Simulation summary

formula; space group; system; theory; remark; result
zinc-blende BeSe; F-43m; I_{Se}, 1 in 27; LDA; doubtful: it includes the strain energy of another functional's geometry; substitutional energy 2.3 eV
Cu4Si2Se5S; Cm; -; PET-OMAD-S (machine-learned potential); -; ΔEf -0.3 eV/atom